Computed values

With r²SCAN for the defects, against the other code's G0W0 band edges, we obtain for ilmenite NaBiO3 (space group R-3) a p-type doping limit above G0W0's valence-band top of 2.23 eV and a n-type doping limit below G0W0's conduction-band bottom of -1.34 eV.
Calculations on orthorhombic ordered Mg0.5Zn0.5O (space group Pmc2_1) with r²SCAN+rVV10 for the defects, against the other code's G0W0 band edges yield a p-type doping limit above G0W0's valence-band top of 0.84 eV and a n-type doping limit below G0W0's conduction-band bottom of -0.98 eV.
With r²SCAN for the defects, against the other code's G0W0 band edges, we obtain for cubic perovskite KTaO3 a p-type doping limit above G0W0's valence-band top of 1.13 eV and a n-type doping limit below G0W0's conduction-band bottom of -1.12 eV.
Calculations on cubic ordered BaHf0.5Ti0.5O3 (space group Fm-3m) with r²SCAN for the defects, against the other code's G0W0 band edges yield a p-type doping limit above G0W0's valence-band top of 0.96 eV and a n-type doping limit below G0W0's conduction-band bottom of -0.30 eV.